Computed values

## wurtzite gallium mononitride, Fe_Ga–Be_i complex, charge +1, spin 2, about Cs symmetry, nucleus: Ga with 4 N at 1.92 to 1.96 Å, 3.15 Å from the atom with the most spin, mean of 2 alike
r2SCAN on HSE06 geometries results
quadrupole coupling eQVzz/h of ⁶⁹Ga: 6.69 MHz
net spin on the atom (in its Voronoi cell): 0.010 electrons

## amorphous In2O3 (a-In2O3), O atom (neighbours In at 2.00 Å (which has 5 O), In at 2.07 Å (5 O), In at 2.12 Å (5 O)), defect-free, quenched sample 5, 1 eV broadening, energy scale calibrated to ZnO's measured peak
r2SCAN with half a core hole results
remark: such values missed their lab check; a learned potential made the glass
onset of the O K-edge absorption (where the cross-section reaches 0.25 Mb): 531.19 eV
centroid of the O K-edge absorption (over 528 to 548 eV): 538.51 eV
peak energy of the O K-edge absorption (1st of 4 peaks): 533.7 eV
peak energy of the O K-edge absorption (2nd of 4 peaks): 536.8 eV
peak energy of the O K-edge absorption (3rd of 4 peaks): 540.3 eV
peak energy of the O K-edge absorption (4th of 4 peaks): 544.9 eV

## (001)-oriented silicon with a chemisorbed hydrogen adlayer (2×1 reconstruction), reaction CH3(g) + H* → CH4(g) (abstraction by a radical) at a surface Si atom, 2.36 nm² cell
transition-state theory on r2SCAN+rVV10 results
remark: this method missed its lab check on barriers
log10 of the rate of crossing the barrier in s⁻¹ (from the gas at 1 Torr, per free site, 400 °C): 4.3
log10 of the rate of crossing the barrier in s⁻¹ (from the gas at 1 Torr, per free site, 600 °C): 4.5
log10 of the rate of crossing the barrier in s⁻¹ (from the gas at 1 Torr, per free site, 800 °C): 4.6
log10 of the rate of crossing the barrier in s⁻¹ (from the gas at 1 Torr, per free site, 1000 °C): 4.7

## near-interface V_Si in the HfO2/SiO2/Si(110) gate stack, 0.6 Å into the Si from interface 4, the lower (110) face of Si against SiO2, at a site bonded to 1 O + 3 Si
HSE06 results
remark: one site in one model
net spin moment (charge state +2): 0.00 μB
shortest distance across the vacancy, O-Si (charge state +2): 1.67 Å

## gaseous Mo(OOSi(OSiH3)3)(OH)Cl4
ωB97X-D3(BJ) results
dipole moment: 3.79 D

## 4H-SiC (P63mc), Mg on Si's site next to interstitial O, 4H polytype, charge +1, spin 1/2, on the quasi-cubic site of Si, about C1 symmetry, nucleus: C with 3 Si at 1.86 to 1.87 Å and 1 Mg at 2.10 Å, with the most spin
r2SCAN on HSE06 geometries results
remark: in a test radical the isotropic part was over 25% off the all-electron value
isotropic ¹³C hyperfine coupling a: 77.8 MHz
axial ¹³C hyperfine coupling b (A∥ = a + 2b): 48.1 MHz

## clean Mo(110) surface, Cl atom (in Cl2Nb; bonded to Nb, and to Mo of the surface; one of 2 alike) of reacted NbCl5 (split into Cl2Nb (on Mo) and 3 × Cl (on Mo)), coverage 0.89 per nm²
RPBE ΔSCF on r2SCAN+rVV10 geometries results
remark: its lab check passed, but had no case like this; other products may be lower
core-level Cl 2p3/2 binding energy (from the Fermi level, calibrated to one measured line): 199.02 eV

## carbon on the oxygen site with added hydrogen near the interface of a-Al2O3 on a-InGa3Zn2O8, 1.0 Å into the amorphous InGa3Zn2O8 from interface 1
HISS results
remark: one site in one model; one charge is only metastable; the glass itself may hold the carrier; the passivant doesn't stay bonded at the defect; a nearby site is lower; a lower state of another sort isn't counted; includes a wider rearrangement of the stack; an unsure charge correction; its depth differs with its charge; the same calculation in HSE06 missed its lab check
transition level above valence band of amorphous InGa3Zn2O8 (+5/+4): 4.57 eV

## Mo3Si (Pm-3n), Co migration by the vacancy mechanism, on Mo's site, paired with a vacancy of Mo
PBEsol on r2SCAN geometries results
remark: not checked against measurements
solute-vacancy binding energy (positive if they attract): 0.25 eV

## gas-phase dissociation ZnMe(SiMe3) → Zn(SiMe3) + CH3
CCSD(T)//ωB97X-D3(BJ) results
remark: not checked against measurements
bond dissociation energy at 0 K: 3.04 eV

## palladium monosilicide (Pnma), freestanding 1.84-nm-thick (001)-oriented thin film, 24 atomic layers, both faces Si-terminated and cut 0.73 Å above the next Pd layer, 300 K, current along [100]
PBEsol on rescaled r2SCAN geometries results
remark: not checked against measurements
ballistic conductance per width (Fermi level shifted by -0.2 eV): 9.70 G₀/nm
ballistic conductance per width (Fermi level shifted by -0.1 eV): 9.34 G₀/nm
ballistic conductance per width (Fermi level shifted by +0.1 eV): 11.8 G₀/nm
ballistic conductance per width (Fermi level shifted by +0.2 eV): 13.2 G₀/nm

## a-GaZnO (Ga:Zn = 2:1), Ga atom (neighbours O at 1.83, 1.85 and 1.95 Å; H at 1.52 Å; nearest metal Ga at 2.72 Å; 1.52 Å from the defect) at an O vacancy holding two H (charge 0; as two H on metals; the missing O was bonded to 3 Ga; nearest metals Ga at 1.8 Å, Ga at 2.1 Å, Ga at 2.2 Å, Zn at 3.4 Å and Ga at 3.5 Å)
r2SCAN results
remark: such values missed their lab check; a learned potential made the glass
quadrupole coupling C_Q of ⁷¹Ga: -34.5 MHz
field-gradient asymmetry η: 0.84

## the aqueous oxidation of the Si-H bond of SiH(NH2)2-H (a cluster model of hydrogen-rich nitride or polysilazane) by H2O2, 3 further explicit waters, etchant at 1 mol/L, multistep oxidation
r2SCAN-D4/SMD//B3LYP-D4 results
remark: this method missed its lab check
Gibbs energy of the reactant complex relative to the separated reactants (25 °C): 10.4 kJ/mol
Gibbs energy of the first transition state relative to the separated reactants (Si-O forms and 2 H transfers, 25 °C): 45.6 kJ/mol
Gibbs energy of the first intermediate relative to the separated reactants (adduct, 25 °C): 32.0 kJ/mol
Gibbs energy of the second intermediate relative to the separated reactants (adduct, 25 °C): -18.3 kJ/mol
Gibbs energy of the third transition state relative to the separated reactants (Si-O forms and H transfer, 25 °C): 26.8 kJ/mol
Gibbs energy of the third intermediate relative to the separated reactants (adduct, 25 °C): 7.9 kJ/mol

## the reaction Ni(acac)2* → Ni(CH3C(O)CHC(CH2)O)(acac)* + H* on Ni/Si-terminated NiSi(111) precovered with 3.9 I per nm², 1.54 nm² cell, acac: acetylacetonate
optB88-vdW//rev-vdW-DF2 results
remark: the same calculation in rev-vdW-DF2 missed its lab check on clean surfaces' barriers; it binds differently on the clean surface
energy of the transition state less that on the clean surface, both relative to the gas: 1.35 eV

## alpha-Al2O3 (R-3c), N on O's site next to interstitial Cu, charge +1, spin 1/2, about C1 symmetry, nucleus: Al with 5 O at 1.87 to 1.98 Å and 1 N at 1.99 Å, 3.6 Å from the atom with the most spin
HSE06 results
remark: the isotropic part lacks core polarization
isotropic ²⁷Al hyperfine coupling a: 16.7 MHz
axial ²⁷Al hyperfine coupling b (A∥ = a + 2b): 2.03 MHz

## IrCl(CO)* on Al/Ir-terminated IrAl(110) precovered with 4.9 I*/nm², 1.02 nm² cell
r2SCAN+rVV10//rev-vdW-DF2 results
remark: the same calculation in rev-vdW-DF2 missed its lab check on clean surfaces
formation energy (against Ir(s), CH4(g), H2O(g), HCl(g) and H2(g)): 1.31 eV
change in adsorption energy from the clean surface (positive if weaker): 0.52 eV

## amorphous SiOC (9 at.% C, no H, modeled as Si42C10O64), reaction Si-C + HBr → Si-Br + H-C of one molecule with one Si-C bond, at one 1.88 Å bond picked for a low transition state, with the attacked Si bonded to 2 O and 2 C, and the leaving C to 4 Si at angles of 87°, 109° and 139° to the bond, with the molecule beside it, before it reacts
r2SCAN+rVV10 results
remark: the glass is a bond-switching model
Bader charge of the attacked Si: 3.02 e
Bader charge of the leaving C: -2.75 e
Bader charge of the molecule's Br: -0.17 e
Bader charge of the transferred H: 0.18 e

## non-crystalline In–Ga–Zn oxide with [In]:[Ga]:[Zn] = 3:1:2, O atom (bonded to 3 In and 1 Zn; 3.22 Å from the defect) at an O vacancy with one H 2.1 Å away (charge -1; as H on metal; the missing O was bonded to 3 In; the metals nearest to the vacant site are In at 1.8 Å, In at 2.1 Å, In at 2.5 Å, In at 3.7 Å and In at 3.7 Å)
LAK on r2SCAN geometries results
remark: such values missed their lab check; a learned potential made the glass; the structure isn't a minimum in HSE06; it may ionize in a larger cell; metals trap two of the electrons, and in HSE06 such forms are almost never as stable as charge +1
quadrupole coupling C_Q of ¹⁷O: 1.80 MHz

## ditantalum carbide (P-3m1), calcium diffusion by exchange with a vacancy, on Ta's site, paired with a vacancy of Ta
r2SCAN results
remark: this method missed its lab check
activation energy of diffusion at a fixed vacancy concentration: 2.94 eV

## AlN in the flat-layer P6_3/mmc-type hexagonal structure (planarity imposed), with Sr on 12.5% and Ge on 12.5% of cation sites, stress-free, one quasi-random Al36Sr6Ge6N48 cell
PBEsol results
remark: not checked against measurements
lattice constant a: 3.424 Å
lattice constant c: 4.338 Å

## interstitial H in amorphous In-W oxide (In:W = 5:1), 165-atom sample no. 4, Fermi level at the conduction band minimum, against ½H2
HSE06 (relaxed in HSE06) results
remark: a learned potential made the glass; not checked against measurements; includes a lasting rearrangement of the glass
formation energy at the most stable site (charge -1, as a hydroxyl beside two trapped electrons): -0.62 eV

## aqueous cleavage of the In-O bond of In(OH)2(H2O)-OGa(OH)2(H2O) (a cluster model of an oxide of In, Ga, Zn or Sn, such as IGZO or ITO) by H2O2 (keeping its O-O bond), 3 further explicit waters, etchant at 1 mol/L, a path on which the metal first binds the new group
ωB97M-V/C-PCM//B3LYP-D4 results
remark: this method missed its lab check; includes the metal's uptake of water; the metal may hold too few waters; forms with a further bridge, which can be much lower, were left out
Gibbs energy of the product complex relative to the separated reactants (25 °C): -38.0 kJ/mol

## protonolysis reaction Mo(NH2)F5(g) + NH3(g) → Mo(NH2)2F4(g) + HF(g)
PW6B95-D3(BJ)//ωB97X-D3(BJ) results
remark: the same calculation in ωB97M-V missed its lab check on transition metals' reaction enthalpies
reaction enthalpy at 298 K: 21.8 kJ/mol

## dipalladium silicide (P-62m), Cu_Si defect, the lowest of the inequivalent sites
optB86b-vdW on r2SCAN geometries results
remark: not checked against measurements
solution energy (against bulk Cu and bulk Si): 1.68 eV